First-principles data

| Formula | Symmetry | Case | Method | Remark | Binding energy to the dislocation in charge state +1 (positive = attractive) [eV] |
|---|---|---|---|---|---|
| indium phosphide | F-43m | P-site S at the 30° In-core Shockley partial, Burgers vector 1/6⟨112⟩, line along ⟨110⟩, glide plane (111), core structure: glide set, with its core atoms paired along the line, one defect per 16.7 Å of line | HSE06 on r2SCAN geometries | the same calculation in r2SCAN missed its lab check in Si; includes the potential of a charged line, which depends on the cell | 0.38 |